[r2SCAN] Ag7S2ClF2 in Imm2: ΔEf = -0.54 eV per atom
[r2SCAN] NiAs-type MnSb in P63/mmc: ΔEf = -0.23 eV per atom [measured: formation enthalpy -27.2 kJ/mol, or -0.141 eV/atom (hexagonal, 298 K)]
[r²SCAN+rVV10] Rb4K2SbAs in P-6m2: ΔEf = -0.49 eV per atom
[r2SCAN] CaRhSi2 in Cmcm: ΔEf = -0.78 eV per atom
[r²SCAN+rVV10] K4P3 in Cmcm: ΔEf = -0.53 eV per atom
[r²SCAN+rVV10] Ba3Zn2Sb4 in C2/m: ΔEf = -0.93 eV per atom
[r²SCAN+rVV10] ZrRuI6 in P31m: ΔEf = -0.72 eV per atom
[r²SCAN+rVV10] Ba2SiSe4 in P21/c: ΔEf = -1.69 eV per atom